First-principles data

When the (110) surface plane of A15 Cr3Ge (outermost layer Cr, subsurface Cr and Cr) is calculated with r2SCAN, the work function φ is 3.99 eV.